Formula  Symmetry  Case  Method  Result
W3MoSe8  Imm2  -  optB88-vdW  computed Eg^dir 1.204 eV
GaInPSb  Pmm2, orthorhombic  -  LDA  mean atomic volume 26.2 Å3/atom
HfMoSe3Te  P3m1, trigonal  -  optB88-vdW  ΔHf -0.73 eV/atom
double perovskite Ba2O6OsZn  -  at 3 GPa  PBEsol  mean atomic volume 12.7 Å3/atom